First-principles data

| compound | symmetry | theory | result |
|---|---|---|---|
| Ti2NbRh5 | Pbam | r²SCAN | real permittivity ε′ at 633 nm 9.1; ε″(633 nm) 31 |
| CsRbSe3 | Cmc21 | r²SCAN+rVV10 | m$_{e}$* along a 0.30 m_0; electron effective mass along the c axis 0.54 m_0; electron effective mass along the b axis 3.7 m_0 |